[In(C₂H₇NO)(H₂O)₄]³⁺(aq), octahedral, singlet, ligand bound by 1 alcohol OH and 1 amine N, protonated at coordinated alcohol O; ligand, in any protonation state: ethanolamine by ωB97M-V/SMD//B3LYP-D4 with no outer waters -> E_HOMO -11.720 eV, E(LUMO) (may correspond to a diffuse state) -0.147 eV, continuum-model energy of solvation -1863.6 kJ/mol, dipole moment relative to the centre of mass 5.77 D
3C-SiC, interstitial Al atom (Alᵢ), charge +3, no free-carrier scattering, 1e20 defects/cm³ by HSE06 (partly with r2SCAN force constants) + T-matrix and Boltzmann transport (remark: the same calculation in r2SCAN missed its lab check on dopants that give free carriers; the defect's scattering is probably a little low; may not be converged in the phonon mesh) -> lattice thermal conductivity at room temperature with a boundary scattering length of 20 nm 28.0 W/m·K, lattice thermal conductivity at room temperature with a boundary scattering length of 100 nm 63.3 W/m·K, lattice thermal conductivity at room temperature with a boundary scattering length of 1000 nm 135 W/m·K
first transition state in the aqueous oxidation of the Si-Ge bond of Si(SiH3)2(OH)-GeH3 (a cluster model of SiGe) by peracetic acid, 3 further explicit waters, etchant at 1 mol/L, multistep oxidation; at this point: Si-O forms and 2 H transfers by ωB97M-V/SMD//B3LYP-D4 -> Si–Ge(leaving group) Wiberg bond index 0.83, q_IAO(central Si) 0.65 e, q_IAO(leaving Ge) 0.07 e, Wiberg bond order of the Si–O bond being formed 0.24
Li₂AuGa (F4̄3m), r2SCAN structure by LAK -> ⟨vF⟩ 11.6 ×10⁵ m/s